With DFT-HSE06, we obtain for Ge substituting for Al (site 1 of 3) in TaRh4Al5 in P4/mmm (1 in 20) a substitution energy E$_{sub}$ of 1.93 eV.
With N12-SX, we obtain for an As1 Cu1 O1 Th1(100) slab in P4/nmm (3.9-Å-thick slab) (remark: doubtful: this k-mesh is coarse for a metal) an ionization potential (IP) of 3.65 eV.
Calculations on Ag3 Au1 Rh2 Zn6 in I4mm with DFT-r2SCAN yield a v$_{t}$ (polycrystal) of 2.062 km s⁻¹ and a Debye temperature Θ$_{D}$ from the average sound velocity of 280.9 K.
In the lab, undoped Cu2CdSiS4 (orthorhombic, Pmn21) shows a band gap of 2.45 eV. With DFT-HSE06, we obtain for a Sb substitutional on Si (Sb$_\text{Si}$) in wurtzite-stannite Cu$_{2}$CdSiS$_{4}$ (1/4 substitution) a calculated widest gap in the density of states around E$_{F}$ of 0.770 eV, a calculated energy gap between occupied and unoccupied states of 0.598 eV, a total spin moment m$_{s}$ of the cell of 1 Bohr magnetons and a largest on-site spin moment of 0.183 Bohr magnetons.
With PET-OMat-S (machine-learned potential), we obtain for As4 Nb3 Se4 Ta1 in C2 a K$_{0}$ of 104 GPa.
Calculations on the neutral S self-interstitial (S$_\text{i}$) in Na2 Nb2 S1 Se3 in P3m1 (32-atom supercell) with DD-RSH-CAM yield a calculated widest gap in the density of states around E$_{F}$ of 0.967 eV and a calculated energy gap between occupied and unoccupied states of 0.967 eV.
Calculations on a neutral Si vacancy defect (v$_\text{Si}$) (4-fold site) in Ca1 Fe4 Si4 Zr1 in P4/mmm (40-atom supercell) with DFT-PBEsol (remark: doubtful) yield a total spin moment m$_{s}$ of the cell of 3.111 Bohr magnetons.
Calculations on Ba1 Ca2 Mg1 O8 Si2 in P-3 with MACE-MPA-0 (machine-learned potential) yield a formation energy from the elements of -3.14 eV per atom.